DFT results

r²SCAN+rVV10 gives the (100) surface plane of Sr2ScAlSe5 (Cmc21, orthorhombic) (Sr2ScAlSe5 termination above Sr2ScAlSe5) a theoretical E_g,surf of 1.68 eV.

r²SCAN with HSE06 band edges gives a S-on-B antisite defect in CaB4S7 (Pmn21, orthorhombic) (Wyckoff site 4b, x = 0.12, y = 0.67, z = 0.37, growth conditions minimizing the defect formation energy) (remark: further charges may be stable) a formation energy at the VBM for charge state -3 of 10.88 eV.

r2SCAN predicts that the (01-12) surface of Ca4GeSi (R-3m) (ending in 2 Ca over GeSi, from the bulk band edges) has an electron affinity χ of 2.2 eV.

r2SCAN predicts that the (001) surface of NaPr2IrO6 (P21/c) (ending in PrO over PrO, from the bulk band edges) (remark: 4f levels left out) has an electron affinity χ of 2.9 eV.

r²SCAN with HSE06 band edges gives the Mg self-interstitial in Mg2ZnN2 (I4/mmm, tetragonal) (Δμ from equilibrium with the host's decomposition products) (remark: further charges may be stable) a formation energy at the VBM for charge state +2 of 2.26 eV, a formation energy at the VBM for charge state +1 of 3.44 eV and a formation energy at the VBM for charge state 0 of 4.74 eV.

r²SCAN+rVV10 with HSE06 band edges gives S on the N site in hexagonal boron nitride a (+/0) thermodynamic transition level above the valence band edge of 3.88 eV, a (+/0) thermodynamic transition level below the conduction band edge of 1.64 eV, a (0/-) thermodynamic transition level above the valence band edge of 4.40 eV and a (0/-) thermodynamic transition level below the conduction band edge of 1.12 eV. Experiment gives BN (cubic, F-43m) a defect level below the conduction band of 0.32 eV (single crystal, for S, donor, activation energy).

r2SCAN gives the (110) surface plane of β-tin tetraborate (O termination above Sn, from the bulk band edges) a VBM depth below vacuum of 6.5 eV.

r²SCAN+rVV10 with HSE06 band edges predicts that N on Se's site in SbAsSe3 (Pnma) (site 4c at 0.3 0.25 0.71, in the growth that favours it most) has an E_form (E_F at midgap) of 2.47 eV.